Formula	Symmetry	System	Functional	Remark	Result
2H-MoTe2	P63/mmc	interstitial K	r²SCAN+rVV10 with HSE06 band edges	a lower state may be missing	maximum stable charge state, q_max 1 e; lower limit of the stable charge states 0.00 e
zincblende zinc sulphide	-	Re_Zn	DD-RSH-CAM	-	maximum stable charge state, q_max 3 e; lower limit of the stable charge states -1 e
boron nitride	F-43m	Pt_B	HSE06	-	maximum stable charge state, q_max 2 e
PZO	Pbam	Au_Pb, Wyckoff letter h, multiplicity 4, 8-fold coordinated by O, mean bond length 2.73 Å	HSE06	-	maximum stable charge state, q_max 3 e; lower limit of the stable charge states -3 e
cubic yttria	Ia-3	Ca_Y, 8a site, CN = 6 (O), d_avg = 2.28 Å	HSE06	not checked against measurements	maximum stable charge state, q_max 1 e
CdMg3Te4	P-43m	Mo_Cd, chemically ordered alloy	HSE06	-	maximum stable charge state, q_max 2 e; lower limit of the stable charge states -1 e
bixbyite scandia	-	Re_Sc, 8a site, CN = 6 (O), d_avg = 2.12 Å	DD-RSH-CAM	-	maximum stable charge state, q_max 4 e; lower limit of the stable charge states -2 e
galena (lead(II) sulfide)	Fm-3m	Ni_i	HSE06	a lower state may be missing; a further charge may be stable; a charge may not be stable; this method missed its lab check	maximum stable charge state, q_max 2 e
Zn3MgSe4	P-43m	Si_i, chemically ordered alloy	DD-RSH-CAM	a lower state may be missing; the guest may have taken a host atom's site; this method missed its lab check	maximum stable charge state, q_max 4 e
freestanding 2H-MoS2 (monolayer, 2% biaxial tensile strain) with one adsorbed F atom	-	-	HSE06	-	highest thermodynamically stable charge state 1 e; lower limit of the stable charge-state range -1 e
Al3GaP4	P-43m	Cd_Al, chemically ordered alloy	r²SCAN with HSE06 band edges	this method missed its lab check	maximum stable charge state, q_max 0.00 e; lower limit of the stable charge states -1 e
Al7BN8	Cm	Ce on Al's site, an ordered alloy, on the 4b site with 4 N neighbours at a mean 1.90 Å	DD-RSH-CAM	not checked against measurements	maximum stable charge state, q_max 2 e